First-principles data

With DFT-r2SCAN, we obtain for NbMg2O2F3 (No. 62) a calculated band gap of 0.24 eV.
With r²SCAN+rVV10, we obtain for KVO3 (Pbcm) (temperature: 300) a lattice thermal conductivity in its best direction at 300 K by the Boltzmann equation in r2SCAN of 2.15 W/(m K), a mean lattice thermal conductivity with one isotope of each element at 300 K by the Boltzmann equation in r2SCAN of 1.55 W/(m K), a share of the heat-carrying phonons' scattering that is by four-phonon collisions at 300 K by the Boltzmann equation in r2SCAN of 27.2 %, a free path beyond which half of the heat is carried at 300 K by the Boltzmann equation in r2SCAN of 2.8 nm, a lattice thermal conductivity along a at 300 K by the Boltzmann equation in r2SCAN of 0.95 W/(m K) and a lattice thermal conductivity along b at 300 K by the Boltzmann equation in r2SCAN of 1.51 W/(m K).
With r²SCAN, for the best-conducting or the mean polarisation, we obtain for Li3Sc2Al15 (R-3m) an energy of the lowest plasmon for the best-conducting or the mean polarisation of 15.22 eV.
With r²SCAN, with independent particles, we obtain for AgPt5P (No. 123) a film's extinction coefficient k at 365 nm of 2.80 and a film's refractive index n at 365 nm of 2.06.
Calculations on CoLiSiO4 (No. 91) with r²SCAN+U yield a density of 4.37 g/cm³ and an energy above competing phases of 14 meV/atom.
With DFT-r2SCAN, we obtain for GaIn2SiS3 (No. 164) a calculated Kane energy of the transition across the least direct gap of 1.51 eV.
With r²SCAN+rVV10, we obtain for SnS (No. 198) a formation energy of -0.40 eV per atom. Experimentally, SnS (herzenbergite, Pnma) has a formation enthalpy of -24 kcal/mol.
With DFT-r2SCAN, we obtain for Hf4ReRh2Ir (P4/mmm) a volume of 17.2 Å³ per atom.
Calculations on MoNb4Ti2Hf (No. 166) (pair: Nb Ti) with PET-MAD, in a cluster expansion on structures that the potential relaxed and DFT didn't yield an ordering energy by a learned potential's cluster expansion of 5 meV per atom.
Calculations on AlYF6 (No. 148) with DFT-r2SCAN yield a formation energy of -4.14 eV per atom.
Calculations on Ir5Ag3S9 (No. 157) with DFT-HSE06 yield a calculated band gap of 1.55 eV.
With linear response in r²SCAN, we obtain for Al2Li (No. 194) an electron-phonon coupling λ of 0.45.
Calculations on Zn2CdMgSi3As6S (No. 1) with r²SCANh yield a calculated band gap of 2.33 eV.
With DFT-r2SCAN, we obtain for AlK6As2 (No. 72) a formation energy of -0.40 eV per atom.
With DFT-r2SCAN, we obtain for Zn2Ni4CoSi8 (No. 12) (no spin) a formation energy of -0.33 eV per atom.
With HSE06 with spin-orbit coupling, we obtain for K2CdPb (Cmcm) a spin splitting at the conduction edge in HSE06 of 0.000 meV, a band gap with spin-orbit coupling in HSE06 of 0.35 eV, a spin splitting at the valence edge in HSE06 of 0.000 meV, a linear coefficient of the valence edge's spin splitting in HSE06 of 0.00 eV Å, a linear coefficient of the conduction edge's spin splitting in HSE06 of 0.00 eV Å and an excess of the least direct gap over the band gap with spin-orbit coupling in HSE06 of 0.24 eV.
Calculations on CuSiBO4 (No. 82) (temperature: 300) with Boltzmann equation in r²SCAN+U yield a mean lattice thermal conductivity at 300 K by the Boltzmann equation in r2SCAN+U of 8.52 W/(m K), a lattice thermal conductivity in r2SCAN+U at 300 K in the worst direction of 8.40 W/(m K), a ratio of the best direction's lattice thermal conductivity to the worst's at 300 K by the Boltzmann equation in r2SCAN+U of 1.01, a mean width of the phonons, as a share of their frequency, at 300 K by the Boltzmann equation in r2SCAN+U of 1.97 % and a share of the lattice thermal conductivity that is tunnelling between modes at 300 K by the Boltzmann equation in r2SCAN+U of 3.20 %.
Calculations on Si2Te3 (No. 12) with DFT-HSE06 yield a formation energy of -0.12 eV per atom. Measurements on Si2Te3 (P-31c) find a formation enthalpy of -18.6 kcal/mol (298 K).
Calculations on Mg3K2Te4 (No. 1) with r²SCAN+rVV10 yield a density of 3.56 g/cm³, an energy above competing phases of 12 meV/atom and a cohesive energy of 3.06 eV/atom.
With DFT-r2SCAN, we obtain for Ti5Cu12O16 (No. 197) a formation energy of -1.60 eV per atom.
Calculations on Cr3Si4 (I4/mmm) with DFT-r2SCAN yield a net magnetic moment of 0.00 μB per atom.
With DFT-HSE06, we obtain for Ir2SnBaO6 (No. 12) a frequency of the strongest Raman line in HSE06 of 585 cm⁻¹, a scattering efficiency of the strongest Raman line above 50 cm⁻¹ in HSE06 of 711.7 10⁻⁹ per cm and steradian, a scattering efficiency of all the Raman lines above 50 cm⁻¹, longitudinal ones aside, in HSE06 of 939.2 10⁻⁹ per cm and steradian, a share of the strongest Raman line in the spectrum's area, in HSE06 of 76 % and a highest vibration at Γ, without the longitudinal shift, in HSE06 of 585 cm⁻¹.
Calculations on NiO2 (Fd-3m) with r²SCANh yield a formation energy of -0.85 eV per atom.
With Boltzmann equation in r²SCAN, we obtain for Zn2AgTlAs2Se6 (No. 23) (temperature: 300) a mean lattice thermal conductivity at 300 K by the Boltzmann equation in r2SCAN of 0.32 W/(m K), a lattice thermal conductivity in its worst direction at 300 K by the Boltzmann equation in r2SCAN of 0.28 W/(m K), a ratio of the best direction's lattice thermal conductivity to the worst's at 300 K by the Boltzmann equation in r2SCAN of 1.26, a mean width of the phonons, as a share of their frequency, in r2SCAN at 300 K of 6.9 % and a share of the lattice thermal conductivity that is tunnelling between modes in r2SCAN at 300 K of 58 %.